| Compound | Space group | Case | Method | Density of states within about 0.4 eV of the Fermi energy [states/eV per atom] |
|---|---|---|---|---|
| CaIrO3 | P6_322 | Ga_Ir defect, 1/6 substitution | LDA | 0.465 |
| Nb4Sn3 | I4/mmm | neutral V_Nb defect (10-fold site), 35 atoms per supercell | HSE06 | 0.432 |
| TaNb2MoC2 | P3m1 | B_C defect (next to 6 Nb), 1/8 substitution | r²SCAN | 0.349 |
| BaAgSi | P2_13 | - | GGA-PBEsol | 0.518 |